Computed values

DFT-r2SCAN predicts that ScZr$_{3}$ (P$\bar{6}$m2) (cell parameters taken from YZr$_{3}$) has an average nearest-neighbor distance of 3.244 Å and an average of the 12 shortest interatomic distances from the Sc site of 3.322 Å. DFT-r2SCAN gives ZrCuPdAl (F$\bar{4}$3m) (cell parameters taken from ZrIrPdAl) an average nearest-neighbor distance of 2.760 Å and an average of the 8 shortest interatomic distances from the Cu site of 2.760 Å. DFT-r2SCAN predicts that Zr$_{2}$Mo$_{2}$CN$_{3}$ (Cmmm) (cell parameters taken from Zr$_{2}$Nb$_{2}$CN$_{3}$) has an average nearest-neighbor distance of 2.173 Å and an average of the 6 shortest interatomic distances from the Mo site of 2.274 Å. DFT-r2SCAN predicts that Hf$_{3}$Sn (Pm$\bar{3}$n) (cell parameters taken from Nb$_{3}$Sn) has an average nearest-neighbor distance of 2.731 Å and an average of the 14 shortest interatomic distances from the Hf site of 3.083 Å. DFT-PBEsol predicts that Zr$_{2}$VCr (R$\bar{3}$m) (cell parameters taken from Zr$_{2}$VMo) has an average nearest-neighbor distance of 2.840 Å and an average of the 8 shortest interatomic distances from the Cr site of 2.862 Å. DFT-r2SCAN gives WMo$_{2}$ (Fmmm) (cell parameters taken from NbMo$_{2}$) an average nearest-neighbor distance of 2.758 Å and an average of the 8 shortest interatomic distances from the W site of 2.769 Å. DFT-r2SCAN gives ScGaSe2O6F2 (Pm, No. 6) (on the lattice of LuScSe2O6F2) an average nearest-neighbor distance of 1.808 Å and an average of the 7 shortest interatomic distances from the Ga site of 2.171 Å. DFT-r2SCAN gives SrMgCu2Ga2 (P-3m1) (on the lattice of SrMgAu2Ga2) an average nearest-neighbor distance of 2.768 Å and an average of the 7 shortest interatomic distances from the Cu site of 2.691 Å. DFT-r2SCAN predicts that Y3Sc2InN6 (C2/m) (+3.6% uniaxial strain along [010], other dimensions held) has an average nearest-neighbor distance of 2.298 Å, a minimum distance from Sc to its nearest neighbors of 2.227 Å and a distance from Sc to its farthest first-shell neighbor of 2.467 Å. DFT-r2SCAN gives TiMo$_{2}$Ir (F$\bar{4}$3m) (cell parameters taken from TiMo$_{2}$Al) an average nearest-neighbor distance of 2.721 Å and an average of the 8 shortest interatomic distances from the Ir site of 2.721 Å. DFT-r2SCAN gives YScGa (P4/nmm) (on the lattice of YScSn) an average nearest-neighbor distance of 3.081 Å and an average of the 9 shortest interatomic distances from the Ga site of 3.133 Å. DFT-HSE06 predicts that Li2O (Pnma) (+1.6% uniaxial strain along [100], other dimensions held) has an average nearest-neighbor distance of 1.942 Å, a minimum distance from O to its nearest neighbors of 1.938 Å and a distance from O to its farthest first-shell neighbor of 2.084 Å. DFT-PBEsol gives Ag4InBi3Sb4 (Pm) (on the lattice of Ag4InSn3Sb4) an average nearest-neighbor distance of 2.928 Å and an average of the 15 shortest interatomic distances from the Bi site of 3.420 Å. DFT-r2SCAN gives Zn$_{3}$Ag (Cmmm) (cell parameters taken from Cd$_{3}$Ag) an average nearest-neighbor distance of 3.025 Å and an average of the 12 shortest interatomic distances from the Zn site of 3.047 Å. DFT-r2SCAN gives SrAuZn$_{2}$Ge (I4mm) (cell parameters taken from CaAuZn$_{2}$Ge) an average nearest-neighbor distance of 2.667 Å and an average of the 16 shortest interatomic distances from the Sr site of 3.344 Å. DFT-r2SCAN gives TaAsO5 (P4/nmm) (-1.2% uniaxial strain along [110]) (remark: doubtful: two programs disagree under PBEsol) an average nearest-neighbor distance of 1.717 Å, a minimum distance from O to its nearest neighbors of 1.670 Å and a distance from O to its farthest first-shell neighbor of 2.144 Å. DFT-r2SCAN predicts that Si$_{5}$CGe$_{4}$ (I$\bar{4}$m2) ([110], [001] shear strain component = +2.4%) has an average nearest-neighbor distance of 2.268 Å, a minimum distance from Si to its nearest neighbors of 2.091 Å and a distance from Si to its farthest first-shell neighbor of 2.365 Å. DFT-r2SCAN gives ordered Cd$_{0.5}$Mg$_{0.5}$S (Pmn2$_{1}$) (uniaxial ε_[001] = +2.4%, ε$_{⊥}$ = 0) an average nearest-neighbor distance of 2.491 Å, a minimum distance from S to its nearest neighbors of 2.466 Å and a distance from S to its farthest first-shell neighbor of 2.568 Å. DFT-r2SCAN gives In$_{8}$SnPb (C2/m) (under biaxial strain of -2.4% in the (010) plane, other dimensions fixed) an average nearest-neighbor distance of 3.217 Å, a minimum distance from Sn to its nearest neighbors of 3.241 Å and a distance from Sn to its farthest first-shell neighbor of 3.741 Å. DFT-r2SCAN gives CoPdAgIn (Pmmm) (cell parameters taken from PtPdAgIn) an average nearest-neighbor distance of 2.817 Å and an average of the 12 shortest interatomic distances from the Co site of 2.869 Å. DFT-r2SCAN gives PdInNiSn$_{2}$ (P3m1) (cell parameters taken from PdAuNiSn$_{2}$) an average nearest-neighbor distance of 2.663 Å and an average of the 11 shortest interatomic distances from the In site of 2.958 Å. HSE06+D3 predicts that ε-InSe (P-6m2) (+2.25% shear strain between [1-100] and [0001]) has an average nearest-neighbor distance of 2.638 Å, a minimum distance from In to its nearest neighbors of 2.637 Å and a distance from In to its farthest first-shell neighbor of 2.788 Å. DFT-r2SCAN gives RuPt (P4/mmm) (+6.75% shear strain between [100] and [001]) an average nearest-neighbor distance of 2.669 Å, a minimum distance from Pt to its nearest neighbors of 2.669 Å and a distance from Pt to its farthest first-shell neighbor of 2.800 Å. DFT-r2SCAN predicts that ordered TiNiCuIn$_{0.5}$Al$_{0.5}$ (P$\bar{4}$m2) (cell parameters taken from Ti$_{2}$Pt$_{2}$Cu$_{2}$InAl) has an average nearest-neighbor distance of 2.652 Å and an average of the 13 shortest interatomic distances from the Ni site of 2.828 Å. r2SCAN+D3(BJ) predicts that BiAlO$_{3}$ (R$\bar{3}$) (cell parameters taken from BiGaO$_{3}$) has an average nearest-neighbor distance of 1.961 Å and an average of the 6 shortest interatomic distances from the Al site of 1.927 Å. DFT-r2SCAN gives LiO$_{8}$ (C2) (biaxial ε$_{∥}$ = -2.4%, (001) plane) (remark: doubtful) an average nearest-neighbor distance of 1.318 Å, a minimum distance from O to its nearest neighbors of 1.206 Å and a distance from O to its farthest first-shell neighbor of 1.232 Å. DFT-r2SCAN gives Ru$_{2}$Al$_{3}$ (I4/mmm) ([100], [001] shear strain component = +1.12%) an average nearest-neighbor distance of 2.533 Å, a minimum distance from Al to its nearest neighbors of 2.507 Å and a distance from Al to its farthest first-shell neighbor of 3.078 Å. DFT-r2SCAN predicts that YTlSSe (P$\bar{6}$m2) (uniaxial ε_[0001] = -3.6%, ε$_{⊥}$ = 0) has an average nearest-neighbor distance of 2.891 Å, a minimum distance from Tl to its nearest neighbors of 3.189 Å and a distance from Tl to its farthest first-shell neighbor of 3.233 Å. DFT-r2SCAN gives LiTiIrSn (F-43m) (on the lattice of LiHfIrSn) an average nearest-neighbor distance of 2.782 Å and an average of the 8 shortest interatomic distances from the Ti site of 2.782 Å. DFT-r2SCAN predicts that MgHfN$_{2}$ (R$\bar{3}$m) (uniaxial ε_[0001] = -1.5%, ε$_{⊥}$ = 0) has an average nearest-neighbor distance of 2.205 Å, a minimum distance from Hf to its nearest neighbors of 2.188 Å and a distance from Hf to its farthest first-shell neighbor of 2.188 Å. DFT-r2SCAN predicts that ordered AlP$_{0.75}$As$_{0.25}$ (Amm2) (under biaxial strain of -4.5% in the (010) plane, other dimensions fixed) has an average nearest-neighbor distance of 2.306 Å, a minimum distance from Al to its nearest neighbors of 2.297 Å and a distance from Al to its farthest first-shell neighbor of 2.371 Å. DFT-r2SCAN gives ZrN (P$\bar{6}$2m) (under biaxial strain of +2.4% in the (0001) plane, other dimensions fixed) an average nearest-neighbor distance of 2.250 Å, a minimum distance from Zr to its nearest neighbors of 2.227 Å and a distance from Zr to its farthest first-shell neighbor of 2.296 Å.